{"formula": "In3Al3N2Sb4", "sg": "P3m1", "xc": "DFT-HSE06", "computed Eg [eV]": 0.00}
{"formula": "Cd₃Mg₃S₅Se", "sg": "P3m1", "xc": "DFT-HSE06", "computed Eg [eV]": 2.75}
{"formula": "Ti₂CN", "sg": "I4₁/amd", "xc": "DFT-r2SCAN", "computed Eg [eV]": 0.00}
{"formula": "IrAsTe", "sg": "Pmn2₁", "case": "(100) in-plane biaxial strain of -1%", "xc": "DFT-HSE06", "computed Eg [eV]": 0.83}